Nb₂ZrHfO₈ (space group I-4) / SevenNet-0 (machine-learned potential) (remark: without LO-TO splitting) / highest Γ-point phonon frequency: 628 cm⁻¹
MoReSSe₃ (space group P3m1) / rev-vdW-DF2 / crystallographic density Dx: 7.873 g/cm3 / mean nearest-neighbor separation: 2.498 angstrom / cell parameter a: 3.231 angstrom / c-axis lattice parameter: 12.86 angstrom / average distance from the Re site to its 6 nearest neighbors: 2.542 angstrom
HgCdBr₄ (space group P-4m2), +1% (001) biaxial strain / DFT-r2SCAN / calculated minimum direct energy gap: 2.137 eV
Nb (space group Im-3m) / DFT-PBE / cell parameter a: 3.305 angstrom / crystallographic density Dx: 8.547 g/cm3 / mean nearest-neighbor separation: 2.862 angstrom [observed: a = 3.3 Å (293 K, X-ray diffraction), density 8.58 g/cm³ (bcc, 293 K, X-ray diffraction)]